Calculated properties

Task: estimate the DFT (r2SCAN) result for the (111) surface of B2 TiCo (top layer half a plane of Co, then Ti).
Answer: work function φ 3.62 eV

Q: What does DFT (r2SCAN) give for the (0001) surface of DyRh3B2 [No. 191] (top layer DyB2, then 3 Rh)?
A: The work function φ is 2.70 eV.

Task: estimate the DFT (r2SCAN) result for the (112) surface of TmNiGa4 [No. 63] (top layer Ga, then Ni).
Answer: work function φ 4.27 eV

Task: estimate the DFT (r2SCAN) result for the (011) surface of W3Mo [P2/m] (ending in W over W and W).
Answer: work function φ 4.45 eV

Q: What does DFT (r2SCAN) give for the (111) surface of NaTl-type LiZn [No. 227] (top layer Li, then Zn)?
A: The work function φ is 2.88 eV.

Q: What does DFT (r2SCAN) give for the (031) surface of Sc3Si5 [No. 43] (top layer Si, then 2 Si)?
A: The work function φ is 4.25 eV.

Q: What does DFT (r2SCAN) give for the (10-10) surface of YbAuIn [No. 189] (top layer half a plane of YbAuIn, then In)?
A: The work function φ is 3.71 eV.

Task: estimate the DFT (r2SCAN) result for the (101) surface of Zr2Co [No. 140] (top layer Zr, then Co).
Answer: work function φ 3.68 eV

Q: What does DFT (r2SCAN) give for the (110) surface of YNi4Si [Cmmm] (ending in Ni over NiSi)?
A: The work function φ is 4.78 eV.

Task: estimate the DFT (r2SCAN) result for the (100) surface of Sr3OsO6 [No. 2] (top layer O, then 2 Sr).
Answer: work function φ 3.18 eV

Task: estimate the r2SCAN+rVV10 result for the (100) surface of MnNbS5 [No. 11] (top layer S, then S, S and Nb).
Answer: work function φ 4.88 eV

Task: estimate the DFT (r2SCAN) result for the (110) surface of ErCu4Al8 [No. 139] (top layer half a plane of Al, then 2 Al and 2 Cu).
Answer: work function φ 4.36 eV

Q: What does DFT (r2SCAN) give for the (001) surface of YNiGe3 [No. 65] (top layer YGe, then NiGe2)?
A: The work function φ is 3.73 eV.

Task: estimate the DFT (r2SCAN) result for the (001) surface of La3Mn4Sn4 [No. 71] (top layer half a plane of LaSn2, then La).
Answer: work function φ 3.90 eV

Q: What does DFT (r2SCAN) give for the (100) surface of Pt5Al3 [No. 55] (top layer Pt, then Al)?
A: The work function φ is 4.76 eV.

Task: estimate the DFT (r2SCAN) result for the (100) surface of Ti6InSn [No. 38] (top layer Ti3Sn, then Ti3In).
Answer: work function φ 4.12 eV